DFT results

## cyclo[CCH2CH2CCHCH2CHCH]* + O* → cyclo[CCCH2CH2CCHCH2CH]* + OH* on Ir(100)
rev-vdW-DF2 results
remark: not checked against measurements
ΔE of reaction with adsorbates at infinite separation: -0.50 eV